Calculated properties

| Formula | Space group | Case | Method | Remark | Result |
|---|---|---|---|---|---|
| Sc3TaCo4 | P4/mmm | Pt substituting for Co (8-fold site), 1 in 16 | PBEsol | - | unit cell dimension a 3.074 Å; c-axis length 12.47 Å; average distance from the dopant site to its 8 nearest neighbors 2.724 Å; lattice volume change on a per-atom basis 1.220 % |
| N6Nb3Ta2V | P-6m2 | - | r²SCAN | - | unit cell dimension a 2.939 Å; c-axis length 16.55 Å |
| AlCTi2 MAX phase | - | Pt dopant on an Al site, 1 in 8 | r²SCAN | - | unit cell dimension a 3.043 Å; c-axis length 13.73 Å; average distance from the dopant site to its 12 nearest neighbors 2.950 Å; lattice volume change on a per-atom basis -0.661 % |
| PtGeS | Pca21 | - | r²SCAN | - | unit cell dimension a 5.895 Å; lattice parameter b 5.936 Å; c-axis length 5.867 Å; density ρ 9.699 g cm⁻³; avg. NN distance rNN 2.370 Å; minimum atomic pair distance r_min 2.326 Å |
| cubic PdSe2 | - | Be dopant on a Pd site, 1 in 16 | r²SCAN | - | unit cell dimension a 6.220 Å; average distance from the dopant site to its 6 nearest neighbors 2.521 Å; lattice volume change on a per-atom basis -0.810 % |
| beta-Ge2Mo | - | Au dopant on a Mo site, 1 in 16 | r²SCAN | - | unit cell dimension a 3.332 Å; c-axis length 8.226 Å; average distance from the dopant site to its 10 nearest neighbors 2.791 Å; lattice volume change on a per-atom basis 1.182 % |
| Al2Mn | Cmcm | - | r²SCAN | not the ground state | unit cell dimension a 3.714 Å; lattice parameter b 12.05 Å; c-axis length 3.736 Å |
| Mg3O8Sn2Zn | Imm2 | - | r²SCAN | - | unit cell dimension a 6.027 Å; lattice parameter b 6.218 Å; c-axis length 8.591 Å |